[RPBE ΔSCF on r2SCAN+rVV10 geometries] bare (110)-oriented molybdenum surface, surface Mo atom (bonded to 10 Mo, and to C of the adsorbate; level with the adsorbate-free surface's top heavy atom; one of 3 alike) beside the adsorbed product of the step AlMe3 → AlMe2* + Me*, coverage 0.89 per nm² (remark: its lab check passed, but had no case like this; the product may have lower forms): Mo 3d5/2 binding energy (referenced to the Fermi level, calibrated to one measured line) = 227.71 eV, XPS chemical shift of Mo 3d5/2 from the substrate component = -0.19 eV
[r2SCAN ΔSCF on r2SCAN+rVV10 geometries] bare (110)-oriented tungsten surface, Mo atom (in Cl2Mo; bonded to 2 Cl, and to 4 W of the surface) of reacted MoOCl4 (split into Cl2Mo (on W), O (on W) and 2 × Cl (on W)), coverage 0.88 per nm² (remark: its lab check passed, but had no case like this; its calibration, in a metal, may not carry over; other products may be lower; less sure for a transition metal in a compound): Mo 3d5/2 binding energy (referenced to the Fermi level, calibrated to one measured line) = 227.50 eV
[PBEsol ΔSCF on r2SCAN+rVV10 geometries] amorphous SiO2 with 4.1 F per nm², Mo atom (in Cl3MoO; bonded to O and 3 Cl, and to O of the surface) of reacted MoOCl4 (split into Cl3MoO (on O) and Cl (on Si)), coverage 0.69 per nm² (remark: its lab check passed, but had no case like this; one small patch, and a learned potential made the glass; the surface is metastable, as it has a lower form; its calibration, in a metal, may not carry over; other products may be lower; less sure, as electrons probably drifted into a level that the hole pulls down; functionals disagree widely; less sure for a transition metal in a compound): Mo 3d5/2 core-level binding energy (CLBE, from the surface's pre-adsorption vacuum level, aligned to one measured peak) = 238.97 eV
[HSE06 ΔSCF on r2SCAN+rVV10 geometries] clean a-InGaZnO4 slab, Mo atom (in ClMoO2; bonded to 2 O and Cl, and to O of the surface) of reacted MoO2Cl2 (split into ClMoO2 (on Ga and O) and Cl (on Zn)), coverage 0.86 per nm² (remark: its lab check passed, but had no case like this; one small patch, and a learned potential made the glass; its calibration, in a metal, may not carry over; other products may be lower; less sure, as electrons probably drifted into a level that the hole pulls down; functionals disagree widely; less sure for a transition metal in a compound): Mo 3d5/2 core-level binding energy (CLBE, from the surface's pre-adsorption vacuum level, aligned to one measured peak) = 239.74 eV